| Formula | Space group | Case | expt. | Functional | Result |
|---|---|---|---|---|---|
| ordered LiIn₀.₅Ga₀.₅O₂ | I4̄, #82 | - | - | GGA-PBEsol | elastic Debye temperature θ_D 394.3 K |
| ordered Ga₀.₇₅Al₀.₂₅As₀.₂₅Sb₀.₇₅ | Cm, #8 | - | - | MACE-MPA-0 (machine-learned potential) | compression modulus 51 GPa |
| ordered Cd₀.₇₅Hg₀.₂₅Te | R3m, #160 | +0.75% uniaxial strain along [1-100] | Cd0.75Hg0.25Te (alloy, F-43m): optical gap = 1.03 eV (film, electrodeposited, annealed at 300 C, optical absorption) | B3PW91 | calculated direct gap E_g,dir 1.113 eV |
| Cu₂S₃Sn | Imm2, #44 | at 12 GPa | - | HSE03 | calculated energy gap 0.68 eV |
| beta-HfMo2O8 | C2/c | -1% biaxial strain in the (001) plane | - | PET-MAD-S 1.6 (machine-learned potential) | strain energy 1.653 meV/atom; mean in-plane normal stress in the tension-positive convention -2.100 GPa |
| LaPtZn₂ | R3m, #160 | - | - | MACE-MPA-0 (machine-learned potential) | volume per atom 21.5 Å3/atom |
| F₃HLi₄ | Pm3̄m, #221 | - | - | AM05 | min. optical phonon freq. at Γ (imag. as negative) 236.1 cm-1; one-third of the trace of the high-frequency dielectric tensor 2.345; directionally averaged long-wavelength refractive index 1.531; birefringence Δn (n_e − n_o) 0.000 |
| H₂HfSe | R3̄m, #166 | - | - | r2SCAN+rVV10 | volume per atom 12.7 Å3/atom |
| SiZr₂ | I4/mcm, #140 | -1.6% biaxial strain in the (001) plane | - | SCAN | N(E) within ~0.2 eV of E_F 0.498 states/eV per atom |
| MgCdHg2Se4 | I-42m | +0.8% uniaxial strain along [100] | - | r²SCAN | min. optical phonon freq. at Γ (imag. as negative) 21.74 cm-1 |
| NiAuCu2 | R3m | - | - | PBEsol+DMFT | largest persistent d-electron local moment in the paramagnet 0.357 μ_B; instantaneous d-shell moment (maximum over sites) 1.016 μ_B; quasiparticle mass enhancement 1/Z 2.078 |
| CrTiSi3C5 | P3m1 | +0.5% biaxial strain in the (0001) plane | - | r2SCANh | highest spin magnetic moment among all atomic sites 2.066 μ_B; strain energy 0.798 meV/atom; mean in-plane normal stress in the tension-positive convention 2.314 GPa |